{"formula": "alpha-NaFeO2", "sg": "R-3m", "case": "element: Fe", "xc": "PBEsol+U+V", "mean U_LR [eV]": 5.56, "mean extended Hubbard parameter V for metal–ligand pairs (linear response) [eV]": 0.84, "d-projected weight at the valence-band maximum (VBM) within PBEsol+U+V [%]": 14}
{"formula": "Ni7Al16SnO32", "sg": "Cm", "case": "element: Ni", "xc": "PBEsol+U+V", "mean U_LR [eV]": 7.96, "mean extended Hubbard parameter V for metal–ligand pairs (linear response) [eV]": 1.09, "d-projected weight at the valence-band maximum (VBM) within PBEsol+U+V [%]": 3}